DFT results

| Formula | Symmetry | System | Functional | Remark | Result |
|---|---|---|---|---|---|
| Y$_2$Si(PO$_4$)$_2$(P$_2$O$_7$) | P2$_1$2$_1$2, orthorhombic | - | r2SCAN meta-GGA | without LO-TO splitting | top zone-centre optical mode 1239 cm-1 |
| LiFe$_2$F$_6$ | P4$_2$nm, tetragonal | - | r2SCAN+U | - | root-mean-square displacement of lithium along the c axis at 298 K 0.117 Å; square root of the mean-square displacement (MSD) of Li along an axis normal to c at 298 K 0.131 Å; root-mean-square displacement of iron along the c axis at 298 K 0.080 Å; square root of the mean-square displacement (MSD) of Fe along an axis normal to c at 298 K 0.085 Å; root-mean-square displacement of fluorine along the c axis at 298 K 0.099 Å; square root of the mean-square displacement (MSD) of F along an axis normal to c at 298 K 0.113 Å |
| RbOH | Cmc2$_1$, orthorhombic | - | r2SCAN meta-GGA | signs depend on the cell's orientation | electronic contribution to the Pockels coefficient r$_{23}$ 0.44 pm/V; electronic contribution to the Pockels coefficient r$_{13}$ 0.08 pm/V; electronic contribution to the Pockels coefficient r$_{42}$ 0.44 pm/V; electronic contribution to the Pockels coefficient r$_{33}$ 0.61 pm/V; electronic contribution to the Pockels coefficient r$_{51}$ 0.08 pm/V |
| CaMg2As2 | P-3m1 | holes | r2SCAN + SOC | - | peak τ-scaled power factor σS²/τ at 300 K 5.2 ×10¹⁰ W/(m K² s); peak τ-scaled power factor σS²/τ at 600 K 20 ×10¹⁰ W/(m K² s); peak τ-scaled power factor σS²/τ at 900 K 39 ×10¹⁰ W/(m K² s) |
| NaCdPO4 | Pnma | - | r2SCAN meta-GGA | - | static dielectric constant κ 6.8 |
| KCu$_2$VS$_4$ | Ama2, orthorhombic | - | r2SCAN meta-GGA | - | refractive index for light polarized along the a axis 2.306; index of refraction for b-polarized light 2.241; refractive index n$_c$ (E ∥ c) 2.535 |
| R-Nb$_2$O$_5$ | - | n-type conduction | r2SCAN + SOC | - | peak τ-scaled power factor σS²/τ at 300 K 4.4 ×10¹⁰ W/(m K² s); peak τ-scaled power factor σS²/τ at 600 K 15 ×10¹⁰ W/(m K² s); peak τ-scaled power factor σS²/τ at 900 K 28 ×10¹⁰ W/(m K² s) |
| DyCuSn | P6$_3$mc, hexagonal | - | HSE06 hybrid DFT | - | intrinsic Seebeck coefficient at 300 K -10 uV/K; intrinsic Seebeck coefficient at 600 K -19 uV/K; intrinsic Seebeck coefficient at 900 K -25 uV/K |